Within DD-PBE0 on HSE06 geometries, a missing Al atom in sapphire (Al$_{2}$O$_{3}$) (charge -1, spin 1, about C1 symmetry) is found to have a summed spin population Σρ(Al) of -0.03 electrons and a summed spin population Σρ(O) of 2.03 electrons. Within r2SCAN on HSE06 geometries, an aluminum–nitrogen divacancy in Al1 N1 (charge -1, spin 1/2, about Cs symmetry) is found to have a summed spin population Σρ(Al) of 0.71 electrons and a summed spin population Σρ(N) of 0.29 electrons.